Computed values

1. Ir(hfac)(CO)2 adsorbed on Ir(211) precovered with 5.5 H per nm², 1.82 nm² cell, hfac: hexafluoroacetylacetonate: optB88-vdW//rev-vdW-DF2 (remark: the same calculation in rev-vdW-DF2 missed its lab check on clean surfaces; an adsorbed state may be short-lived) ΔΔE_ads vs. clean surface (positive = weaker binding) 1.33 eV
2. Ru(C2H5)Cp(CO)2 adsorbed on Ru(10-15) precovered with 8.9 O per nm², periodic surface cell of 1.69 square nanometres: rev-vdW-DF2 (remark: this method missed its lab check on clean surfaces; the layer rearranges into a higher form than its reference, and a lower one may exist; the layer has a lower arrangement that the search missed; the search may have missed a lower arrangement of the layer; it binds differently on the clean surface) ΔΔE_ads vs. clean surface (positive = weaker binding) 1.54 eV
3. adsorbed Al(CH3)3 on Rh(211) bearing 1.7 preadsorbed 1,1,1,5,5,5-hexafluoroacetylacetonate (hfac) groups per nm², 1.78 nm² cell, hfac: hexafluoroacetylacetonate: r2SCAN+rVV10//rev-vdW-DF2 (remark: the same calculation in rev-vdW-DF2 missed its lab check on clean surfaces; the layer rearranges into a higher form than its reference, and a lower one may exist; an adsorbed state may be short-lived; it may split as it lands; the layer has a lower arrangement that the search missed; the search may have missed a lower arrangement of the layer; the slab's lower magnetic state isn't used; the clean surface's cell may differ in width) ΔΔE_ads vs. clean surface (positive = weaker binding) -0.18 eV
4. adsorbed RuCl2(CO)3 on the Al-terminated (100) surface of RuAl at a preadsorbed Al coverage of 14.9 atoms nm⁻², periodic surface cell of 1.61 square nanometres: rev-vdW-DF2 (remark: this method missed its lab check on clean surfaces; the surface itself rearranges; it may split as it lands; an adsorbed state may be short-lived; the layer is metastable; the clean surface's cell may differ in width) ΔΔE_ads vs. clean surface (positive = weaker binding) 0.28 eV
5. SiH3SiH2 on Br/Mo(321) at an Br precoverage of 6.3 atoms/nm², periodic surface cell of 1.11 square nanometres: RPBE//rev-vdW-DF2 (remark: the same calculation in rev-vdW-DF2 missed its lab check on clean surfaces; the layer rearranges into a higher form than its reference, and a lower one may exist; an adsorbate has partly split; an adsorbed state may be short-lived) ΔΔE_ads vs. clean surface (positive = weaker binding) 2.35 eV
6. SiH4 adsorbed on Ni/Si-terminated NiSi(111) precovered with 1.9 dmap per nm², 1.54 nm² cell, dmap: 1-dimethylamino-2-propoxide: optB88-vdW//rev-vdW-DF2 (remark: the same calculation in rev-vdW-DF2 missed its lab check on clean surfaces; an adsorbed state may be short-lived; the layer has a lower arrangement that the search missed; the clean surface's cell may differ in width; it binds differently on the clean surface) ΔΔE_ads vs. clean surface (positive = weaker binding) -0.10 eV
7. AlH(CH3) adsorbate on the Al-terminated θ-CuAl2(001) surface carrying 2.2 dmap nm⁻², 1.83 nm² cell, dmap: 1-dimethylamino-2-propoxide: optB88-vdW//rev-vdW-DF2 (remark: the same calculation in rev-vdW-DF2 missed its lab check on clean surfaces; the surface itself rearranges; the clean surface's cell may differ in width) ΔΔE_ads vs. clean surface (positive = weaker binding) -0.01 eV
8. adsorbed Al(CH3)2Cl on CoAl(110) (mixed Al/Co termination, CO precoverage 6.6 nm⁻²), periodic surface cell of 0.91 square nanometres: rev-vdW-DF2 (remark: this method missed its lab check on clean surfaces; an adsorbed state may be short-lived; it may split as it lands; it binds differently on the clean surface) ΔΔE_ads vs. clean surface (positive = weaker binding) 0.52 eV
9. SiH3Cl adsorbed on silicon-terminated IrSi(011) (lattice axes b < a < c) with a precoverage of 7.6 Si per nm², periodic surface cell of 1.57 square nanometres: RPBE//rev-vdW-DF2 (remark: the same calculation in rev-vdW-DF2 missed its lab check on clean surfaces; an adsorbed state may be short-lived) ΔΔE_ads vs. clean surface (positive = weaker binding) 0.02 eV
10. SiH3Cl on Si-terminated Mo3Si(110) with 8.9 Cl atoms per nm² preadsorbed, periodic surface cell of 1.35 square nanometres: RPBE//rev-vdW-DF2 (remark: the same calculation in rev-vdW-DF2 missed its lab check on clean surfaces; it binds differently on the clean surface) ΔΔE_ads vs. clean surface (positive = weaker binding) 0.97 eV
11. SiH3CH3 adsorbed on Si-terminated MnP-type RhSi(011) (axes b < a < c) precovered with 8.8 CH3 per nm², periodic surface cell of 1.58 square nanometres: optB88-vdW//rev-vdW-DF2 (remark: the same calculation in rev-vdW-DF2 missed its lab check on clean surfaces; the layer rearranges into a lower form than its reference; the search may have missed a lower arrangement of the layer; it binds differently on the clean surface) ΔΔE_ads vs. clean surface (positive = weaker binding) 0.12 eV
12. SiH3Cl adsorbed on the mixed cobalt/silicon-terminated (100) face of CoSi already covered with 8.5 chlorine atoms per square nanometer, periodic surface cell of 1.17 square nanometres: optB88-vdW//rev-vdW-DF2 (remark: the same calculation in rev-vdW-DF2 missed its lab check on clean surfaces; the surface itself rearranges; an adsorbed state may be short-lived; it may split as it lands; it binds differently on the clean surface) ΔΔE_ads vs. clean surface (positive = weaker binding) 1.12 eV
13. SiH3SiH2 adsorbed on Ru/Si-terminated CsCl-type RuSi(110) precovered with 12.3 O per nm², 0.97 nm² cell: rev-vdW-DF2 (remark: this method missed its lab check on clean surfaces; the surface itself rearranges; the layer rearranges into a lower form than its reference; a bond is so stretched that an adsorbate may be little more than its pieces; an adsorbed state may be short-lived; the search may have missed a lower arrangement of the layer; may include a further rebuilding of the surface; the clean surface was searched harder than the layer) ΔΔE_ads vs. clean surface (positive = weaker binding) 2.14 eV
14. TiI4 adsorbed at 8.8 H nm⁻² precoverage on the Al-terminated γ-TiAl(110) surface, periodic surface cell of 1.37 square nanometres: rev-vdW-DF2 (remark: this method missed its lab check on clean surfaces; it binds differently on the clean surface) ΔΔE_ads vs. clean surface (positive = weaker binding) -1.63 eV
15. AlH(CH3)2 surface species on the mixed Al–Ni termination of NiAl(110) with cyclopentadienyl (Cp) preadsorbed at an areal density of 3.7 nm⁻², periodic surface cell of 1.64 square nanometres: rev-vdW-DF2 (remark: this method missed its lab check on clean surfaces; the layer rearranges into a higher form than its reference, and a lower one may exist; the clean surface's cell may differ in width) ΔΔE_ads vs. clean surface (positive = weaker binding) 0.48 eV
16. SiH3CH3 adsorbed on a PtSi(011) slab (axes b < a < c), Si-terminated and precovered with 7.6 F per nm², periodic surface cell of 1.58 square nanometres: rev-vdW-DF2 (remark: this method missed its lab check on clean surfaces; the surface itself rearranges; the layer rearranges into a lower form than its reference; it may split as it lands; the layer has a lower arrangement that the search missed; may include a further rebuilding of the surface; it binds differently on the clean surface) ΔΔE_ads vs. clean surface (positive = weaker binding) -0.19 eV